Computed values

We ran DFT-PBEsol on perovskite-phase CaTiO3 with Na occupying 4 of the Ca sites and Ta occupying 4 of the Ti sites in 8 formula units (stress-free P1 structure, one SQS configuration, axes of the pseudocubic cell with a ≤ b ≤ c) (remark: not checked against measurements; the perovskite cell's tilts and polarity may come from its cation order; includes local shifts around the defects) and found that its average polar shift of Ti in the a direction is 0.002 Å, its mean Ti polar displacement ⟨ub⟩ is 0.031 Å and its average Ti polar off-centering along c is 0.088 Å. When (Bi, H) co-doped rutile TiO2 (1 Ti-site Bi and 1 interstitial H in 16 f.u.) (lowest-energy configuration found, relaxed to zero stress, space group P1, parent rutile axes with a ≤ b) is calculated with r2SCAN+rVV10 (remark: not checked against measurements; the rutile cell can't hold a distortion that may lower it; functionals disagree on how polar it is; undoped rutile TiO2 comes out much too soft; includes local shifts around the defects), the average polar shift of Ti in the a direction is 0.021 Å, the mean Ti polar displacement ⟨ub⟩ is 0.017 Å and the average Ti polar off-centering along c is 0.019 Å. We ran DFT (LDA) on rutile TiO2 with 1 Dy for Ti and 1 interstitial H in 16 formula units (lowest arrangement found, stress-free, space group P1, the ideal rutile cell's axes a ≤ b) (remark: not checked against measurements; the rutile cell can't hold a distortion that may lower it; undoped rutile TiO2 comes out much too soft; includes local shifts around the defects) and found that its average polar shift of Ti in the a direction is 0.011 Å, its mean Ti polar displacement ⟨ub⟩ is 0.019 Å and its average Ti polar off-centering along c is 0.018 Å. When perovskite-phase SrTiO3 with Ca occupying 4 of the Sr sites and Zr occupying 4 of the Ti sites in 8 formula units (stress-free P1 structure, one SQS configuration, axes of the pseudocubic cell with a ≤ b ≤ c) is calculated with DFT (LDA) (remark: not checked against measurements; the perovskite cell's tilts and polarity may come from its cation order; omits the quantum motion that keeps real SrTiO3 non-polar; includes local shifts around the defects), the average polar shift of Ti in the a direction is 0.010 Å, the mean Ti polar displacement ⟨ub⟩ is 0.038 Å and the average Ti polar off-centering along c is 0.031 Å.